Formula & System & Method & Remark & out-of-plane IR intensity per cell [km/mol] \\
\hline
amorphous SiO$_{2}$ surface model (OH coverage = 4.1 nm⁻²) & band of the bend of OH bonded to Si (mixed with the motion of the slab's own bonds; the 3rd highest in wavenumber of 3 such; one mode per cell) at the reacting site before the step O-H* + SiMe2(NMe2)2 → O-SiMe(NMe2)2* + CH4, slab model with a cell area of 1.5 nm² & r2SCAN+rVV10 & not checked against measurements; one small patch, and a learned potential made the glass; less sure, as it couples to atoms that were held & 14 \\